| compound | case | method | remark | transition-state energy referenced to the vapor-phase reactant [eV] |
|---|---|---|---|---|
| scission of surface-bound (CH3)2NNH2 into surface-bound N(CH3)2 and NH2 on Ru(0001) predosed with F to 11.8 atoms/nm² | slab area 1.02 × 10⁻¹⁴ cm² per cell | rev-vdW-DF2 | this method missed its lab check on clean surfaces' barriers; the barrier may be too high, as the path starts above the reactants' lowest state; any barrier to entering the layer is left out | -0.51 |
| the reaction HCOOH* → HCOO* + H* on Mo(110) precovered with 10.7 CO per nm² | 1.12 nm² cell | rev-vdW-DF2 | this method missed its lab check on clean surfaces' barriers; any barrier to entering the layer is left out | 0.12 |
| reaction Rh(EtCp)(cod)* → Rh(cyclo[CCH2CH2CHCHCH2CH2CH])(EtCp)* + H* on Rh(211) precovered with 7.9 NH per nm² | 1.78 nm² cell, cod: 1,5-cyclooctadiene | RPBE//rev-vdW-DF2 | any barrier to entering the layer is left out | 1.67 |
| the reaction Ir(CH2CHCH2)3* → Ir(CH2CHCH2)2* + CH2CHCH2* on Ir(111) precovered with 3.7 NH per nm² | 1.61 nm² cell | r2SCAN+rVV10//rev-vdW-DF2 | the same calculation in rev-vdW-DF2 missed its lab check on clean surfaces' barriers; counts from the reactant's rearranged layer; the top may be too high, as its layer is in a higher form than the reactant's; the search may have missed a lower arrangement of the layer; any barrier to entering the layer is left out; DFT didn't follow the whole path; the saddle is mainly another motion than the bond's breaking | -0.19 |